BiSbTe3, sheet, two layers, turned 180°, Te over Te | DFT-LDA | ionization energy 5.17 eV
WS2, sheet, two layers, parallel, S over S | RPBE | ionization energy 5.44 eV
SnS2, sheet, two layers, parallel, S over a deeper S | rVV10 | ionization energy 6.83 eV
MoS2, sheet, two layers, parallel, S over a hollow | HSEsol (remark: doubtful) | ionization energy 5.80 eV
PtO2, sheet | PBE+D3(BJ) | ionization energy 7.00 eV
GaSe, 2D sheet, two monolayers stacked with a 180° twist, selenium above selenium | revPBE+D3(BJ) | ionization energy 5.47 eV